First-principles data

Task: estimate the ωB97M-V//ωB97X-D3(BJ) result for the gas-phase reaction Hf(CH3)2Cp2 + HOSiH2OSiH2OH → Hf(OSiH2OSiH2OH)(CH3)Cp2 + CH4 (second reactant: a molecular model of a pair of neighbouring silanols; surface modeled: silica).
Answer: Eckart transmission coefficient for the highest-energy transition state at 100 °C 1.1, Eckart transmission coefficient for the highest-energy transition state at 200 °C 1.1, Eckart transmission coefficient for the highest-energy transition state at 300 °C 1 and Eckart transmission coefficient for the highest-energy transition state at 400 °C 1

Q: What does optB86b-vdW on r²SCAN geometries give for Co on Ti's site in Ti2AlN (P63/mmc)?
A: The local magnetic moment on Co is 0.77 μ_B.

Task: estimate the CCSD(T)//ωB97X-D3(BJ) result for the gas-phase dissociation SbH2(SiMe3) → SbH2 + SiMe3 (remark: not checked against measurements).
Answer: bond strength (BDE, 0 K) 2.58 eV

Q: What does ωB97X-D3(BJ) give for gaseous Si(CF3)Cl2⁺ (singlet, cation of: dichloro(trifluoromethyl)silicon)?
A: The charge on the Si atom from Hirshfeld population analysis (HPA) is 0.63 e, the Hirshfeld charge q(CF₃) is 0.09 e and the Hirshfeld partial charge on each chlorine atom is 0.14 e.

Q: What does r²SCAN+rVV10 give for the reaction Hf* + F* + SiCl4(g) → HfCl* + SiFCl3(g) at a top Hf atom (originally bonded to already come out onto the surface, 6.3 Å from its site, and has 6 F) on fluorinated m-HfO2(-111) with 18.3 F/nm² (surface: rebuilt, cell area: 1.31 nm²) (remark: not checked against measurements; the surface has many rebuilt forms, and lower ones may exist; the surface is metastable, as it has a lower form)?
A: The reaction energy of ligand uptake is -0.32 eV.

Task: estimate the PBEsol on HSE06 geometries result for C_i in zincblende SiGe (an ordered alloy, charge -1, spin 1/2, about Cs symmetry, nucleus: Si with 4 Ge at 2.40 to 2.49 Å, 5.86 Å from the atom with the most spin) (remark: the isotropic part lacks core polarization).
Answer: isotropic ²⁹Si hyperfine parameter A_iso -67.6 MHz and axial component b of the ²⁹Si hyperfine tensor (A∥ = a + 2b) -4.45 MHz

Task: estimate the RPBE result for carbon as an interstitial impurity at the asymmetric 35.4° Σ27 boundary (1 -4 1)∥(-11 -4 5) of bcc tungsten (77 sites prescreened with a machine-learned potential, this one at rank 2 from the most stable, 0.78 solute atoms per square nanometre) (remark: not checked against measurements).
Answer: segregation energy E_seg, referenced to the lowest-energy site in bulk W (negative means segregation is favorable) -2.26 eV

Q: What does LAK give for Sc5Rh2In4 (Pbam) (r2SCAN structure, axes c < a < b)?
A: The resistivity–mean free path product for transport along a, constant-λ approximation is 31.0 ×10⁻¹⁶ Ω m², the product of bulk resistivity and electron mean free path for current along b, with constant mean free path is 33.4 ×10⁻¹⁶ Ω m², the c-axis ρ₀λ figure of merit in the constant-mean-free-path approximation is 14.1 ×10⁻¹⁶ Ω m² and the ρ0λ from the directionally averaged conductivity in the constant-mean-free-path approximation is 22.6 ×10⁻¹⁶ Ω m².

Task: estimate the HSE06 on r²SCAN geometries result for an O atom (bonded to 2 In and 1 Ga; 2.89 Å from the defect) at interstitial H (charge -1; as H on metal; nearest metals Zn at 1.6 Å, Zn at 1.7 Å, Ga at 2.7 Å, Zn at 3.1 Å and In at 3.1 Å) in reduced-density amorphous InGaZnO4 (ρ = 5.24 g cm⁻³) (remark: such values missed their lab check; a learned potential made the glass; usually not the lowest form at this charge).
Answer: ¹⁷O quadrupole coupling C_Q (eQV_zz/h) 5.70 MHz

Q: What does PBEsol give for the band of the N-C stretch of CH3 bonded to N (mixed with the C-C stretch of CH3 bonded to C; the lower in wavenumber of 2 such; 2 modes per cell) at the reacting site before the step O-H* + O-Hf(NEtMe)3* → (O)2Hf(NEtMe)2* + HNEtMe (earlier: Hf(NEtMe)4 binds at O-H and loses NEtMe as HNEtMe) on amorphous SiO2 surface model (OH coverage = 4.1 nm⁻²) (1.5 nm² surface cell) (remark: such values missed their lab check in r2SCAN+rVV10; one small patch, and a learned potential made the glass)?
A: The intensity-weighted centroid of the harmonic frequencies is 998 1/cm.

Q: What does ωB97M-V/C-PCM//B3LYP-D4 give for the aqueous cleavage of the Si-H bond of Si(BH3⁻)(SiH3)(OH)-H (a cluster model of silicon with boron) by F⁻ (with 3 extra explicit water molecules and 1 M etchant, via an associative route) (remark: this method missed its lab check; the change with temperature is unreliable; continuum solvation is poor at so high a charge)?
A: The decadic logarithm of the Eyring–Polanyi rate per bond in s⁻¹ at 80 °C with etchant at 1 mol dm⁻³ is -4.8.

Q: What does rev-vdW-DF2 give for cyclo[C(CH2CH3)CH2CH2CH2CH2CH2] adsorbed on Mo(321)?
A: The net adsorbate charge (Bader partitioning of the electron density) is -0.44 e, the ΔΦ_ads at an area of 1.11 nm² per adsorbate is -0.95 eV and the harmonic ν_max of the adsorbate is 3010 1/cm.

Task: estimate the r2SCAN result for an O atom (bonded to 3 Ga at 1.84 to 2.10 Å) in amorphous In-Ga oxide (In:Ga = 1:5) (defect-free, quenched sample 2) (remark: such values missed their lab check; a learned potential made the glass).
Answer: ¹⁷O quadrupole coupling C_Q (eQV_zz/h) 4.11 MHz and asymmetry ηQ of the quadrupole coupling tensor 0.47

Task: estimate the transition-state theory on r²SCAN+rVV10 result for H2 adsorbed on a full inhibitor layer of methanethiol (bound by MeSH → CH3S* + ½ H2; 6.1 per nm²) on bare Cu(111) (1.48 nm² cell, gas at 10 Pa) (remark: this method missed its lab check on layers' densities and losses).
Answer: log10 of the equilibrium fractional coverage by the intact molecule at 250 °C, ignoring reactions -7.9

Task: estimate the rev-vdW-DF2//r²SCAN+rVV10 result for the reaction N(surface) + 1/2 O2(g) → O(surface) + 1/2 N2(g) on initially bare cubic TaN(100), after replacing 7.8 N per nm² by O (0.77 nm² supercell) (remark: not checked against measurements; a rebuilt layer, which a real surface needn't reach; the starting surface has a lower form).
Answer: average ΔE of reaction over the coverage range from zero to the present coverage -2.42 eV

Q: What does PBEsol ΔSCF on r²SCAN+rVV10 geometries give for a Zr atom (in C7H13N2Zr; bonded to 2 N and 5 C, and to N of the surface) of the adsorbed product of the step N-Zr(C5H5)(NMe2)2* + NH3 → N-Zr(C5H5)(NH2)(NMe2)* + HNMe2 (earlier: ZrCp(NMe2)3 binds at N-H and loses NMe2 as HNMe2) on β-Si3N4(0001) with 6.0 NH2 and 6.0 NH per nm² (coverage 0.67 per nm²) (remark: its lab check passed, but had no case like this; its calibration, in a metal, may not carry over; the product may have lower forms; less sure for a transition metal in a compound)?
A: The Zr 3d5/2 core-level binding energy (CLBE, from the surface's pre-adsorption vacuum level, aligned to one measured peak) is 184.31 eV.

Q: What does r²SCAN+rVV10 give for F adatom on a freestanding InSe monolayer (remark: the same atoms are lower as another defect; such values missed their lab check)?
A: The (+1/0) level relative to the valence band maximum is 1.13 eV, the (+1/0) level's depth below the conduction band minimum is 0.95 eV, the (+1/0) transition level referenced to vacuum is -5.14 eV, the (0/-1) level relative to the valence band maximum is 1.12 eV, the (0/-1) level's depth below the conduction band minimum is 0.95 eV and the (0/-1) transition level referenced to vacuum is -5.15 eV.

Q: What does DD-PBE0 on HSE06 geometries give for Si_N in 2H-aluminium nitride (charge +1, spin 1, about Cs symmetry, nucleus: Si with 4 Al at 2.26 to 2.41 Å, part of the defect and with the most spin) (remark: the isotropic part lacks core polarization)?
A: The isotropic ²⁹Si hyperfine parameter A_iso is -14.4 MHz and the axial component b of the ²⁹Si hyperfine tensor (A∥ = a + 2b) is 37.3 MHz.

Q: What does optB88-vdW//r²SCAN+rVV10 give for the reaction Ru(chd)(CO)3 → Ru(chd)(CO)2* + CO* (Ru(chd)(CO)3 = tricarbonyl(1,3-cyclohexadiene)ruthenium) at a full inhibitor layer of butanal (bound by butanal → C4H7O* + ½ H2; 3.8 per nm²) on bare Ru(0001) slab (surface cell area 1.57 nm²) (remark: not checked against measurements; an unconfirmed saddle)?
A: The transition-state energy referenced to the reactants at infinite separation is 0.41 eV, the activation barrier relative to the adsorbed state is 1.28 eV and the ΔE‡ shift of the TS level by the inhibitor (inhibited − uninhibited, best site on each) is 3.63 eV.

Q: What does PBEsol + Landauer transport give for Mo-doped Σ5 (310)[001] symmetric tilt grain boundary in fcc Ir (occupying Ir lattice sites, 1.07 solutes per nm²) (remark: the same calculation in r2SCAN missed its lab check on pure metals' clean boundaries; may not be converged)?
A: The ΔγGB (specific resistance change from the clean GB) is 0.041 fΩ m², the area-normalized resistance is 0.825 fΩ m², the mean electron reflectivity is 62.9 % and the conductance per area from the Landauer formula is 0.7626 ×10¹⁵ S/m².

Q: What does scalar-relativistic LDA give for a neutral Mg atom interacting with a neutral Nb atom in vacuum (lowest state identified, spin-unrestricted SCF) (remark: unlike r2SCAN's)?
A: The net number of unpaired electrons at 0.45 Å is 1, the net number of unpaired electrons at 1.4 Å is 1 and the net number of unpaired electrons at 1.6 Å is 1.

Q: What does r²SCAN-D4/SMD//B3LYP-D4 with 12 explicit outer waters give for [Si(C2H4NO2)(OH)5]²⁻ + C2H5NO2 ⇌ [Si(C2H4NO2)2(OH)4]²⁻ + H2O in water (ligand, in any protonation state: glycinate) (remark: not checked against measurements, and ωB97M-V/SMD's mean absolute error on binding constants is 1.8 log units)?
A: The log K at 25 °C is -3.8.

Q: What does r²SCAN+rVV10 give for the Ruddlesden-Popper phase Ba3Zr2O7 ((001) epitaxial film at a biaxial misfit strain of 0%, I4/mmm phase) (remark: not checked against measurements; functionals give different space groups)?
A: The average bond length at the Ba sites is 2.897 angstrom, the smallest nearest-neighbor distance around Ba is 2.626 angstrom, the Ba effective coordination number is 9.7, the largest barium shift from the ideal position is 0.06 angstrom, the average bond length at the Zr sites is 2.099 angstrom and the smallest nearest-neighbor distance around Zr is 2.093 angstrom.

Task: estimate the r2SCAN result for elemental rhodium (Fm-3m) (DFT-r2SCAN optimised crystal structure).
Answer: ρ₀λ figure of merit in the constant-mean-free-path approximation 3.23 ×10⁻¹⁶ Ω m²

Q: What does r²SCAN+rVV10 give for ZrO2:Gd (Pca2₁, 6.25% cation-site substitution, 1.56% of O sites vacant for charge balance) ((001) film with εxx = εyy = -2% in the film plane, one Zr30Gd2O63 SQS supercell, homogeneous reversal, former spacer layers carrying the polarization afterwards and former polar layers acting as spacers) (remark: 4f levels left out)?
A: The average volume per cation in the transition-state structure is 33.43 Å^3 and the calculated E_gap (at the transition state) is 4.28 eV.

Task: estimate the r²SCAN-D4//ωB97X-D3(BJ) result for I⁻ formation from gaseous AsI3 by electron-induced ion-pair dissociation, leaving AsI2⁺ (remark: not checked against measurements).
Answer: thermochemical threshold at 0 K 6.87 eV

Q: What does HSE06 give for interstitial C near the interface of SiO2 on 4H-SiC(1-100) (0.9 Å into the 4H-SiC from interface 1, bonded to 3 C at charge +2, bonded to 3 C + 1 Si at charge -4) (remark: one site in one model; one charge is only metastable; includes a wider rearrangement of the stack; the defect moves or rebonds away from this site; not converged with the cell's size; an unsure charge correction; this method missed its lab check)?
A: The trap energy ET − EV for the -3/-4 transition, with EV of 4H-SiC is 3.15 eV, the EC − E(-3/-4) for 4H-SiC is -0.02 eV, the (-3/-4) charge transition level above the VBM of amorphous SiO2 is 5.30 eV and the E_CBM(a-SiO2) − ε(-3/-4) is 2.17 eV.

Task: estimate the optB86b-vdW on r²SCAN geometries result for Ni diffusing by the vacancy mechanism in TiAlN2 (I41/amd) (alloy with ordered site occupancy, diffusing atom at a N lattice site, forming a pair with a missing N atom) (remark: the same calculation in r2SCAN missed its lab check).
Answer: Ea for diffusion at constant cv 2.60 eV

Q: What does r2SCAN give for P_i migration in ZB gallium monoarsenide (path: the lowest for long-range travel, charge -1) (remark: this method missed its lab check)?
A: The migration volume (positive if pressure raises the barrier) is 1.2 Å^3, the rate of change of the diffusion barrier with equibiaxial tensile strain in the (001) plane, lowest value over orientations is -34 meV/%, the dE_m/dε for in-plane biaxial strain, (001) plane (ε > 0 in tension, max. over orientations) is 50 meV/%, the min. dE_m/dε over orientations (uniaxial stress ∥ [110], tensile ε > 0) is -39 meV/% and the upper limit over orientations of the slope of hopping barrier versus tensile strain, uniaxial loading along [110] is 88 meV/%.

Q: What does r2SCAN give for the Mn_Al-N_i pair in aluminium (Fm-3m) (108-site supercell, pair separation 3.43 Å, 2 common host neighbors, N coordinated by 4 Al)?
A: The relaxation volume change ΔV_rel on pairing is 0.9 Å^3, the max. displacement of a matrix atom is 0.16 angstrom, the net Bader charge of manganese is -0.37 e, the d_min(Mn-Al) is 2.73 angstrom, the distance of the manganese atom from its nominal lattice position is 0.08 angstrom and the net Bader charge of nitrogen is -2.46 e.

Task: estimate the optB88-vdW//rev-vdW-DF2 result for the surface reaction SiH2I2* → SiHI2* + H* on the Ni-terminated δ-Ni2Si(100) surface (axes b < a < c) (remark: not checked against measurements; an adsorbate has partly split).
Answer: reaction energy for separately adsorbed reactants and products -0.16 eV

Q: What does ωB97M-V/SMD//B3LYP-D4 with no outer waters give for [CrO2Cl(OH)](aq) (tetrahedral, S = 0)?
A: The ε_HOMO is -11.577 eV, the LUMO level (possibly a diffuse orbital) is -2.078 eV, the continuum-model energy of solvation is -31.9 kJ/mol and the dipole moment μ is 3.56 D.